ScPtAgAl (F-43m) by DFT (PBEsol) => density of states within about 0.2 eV of the Fermi energy 0.469 states/eV per atom, average v<sub>F</sub> 5.714 10⁵ m/s, G<sub>Hill</sub> 32.97 GPa, VRH Young's modulus 91.75 GPa, elastic stiffness constant C<sub>11</sub> 166.2 GPa, elastic stiffness constant C<sub>12</sub> 127.7 GPa
AgRbLi<sub>2</sub>Te<sub>2</sub> (P4mm, #99) by MACE-MPA-0 (machine-learned potential) => atomic volume 29.3 Å³ per atom
WAsS5 (C2/c) by DFT (PBEsol) => atomic volume 21.5 Å³ per atom
PbBiAsSe5 (P-1) by HSE06 hybrid DFT (remark: doubtful) => direction-averaged hole mass m<sub>h</sub> (harmonic mean) 0.715 m₀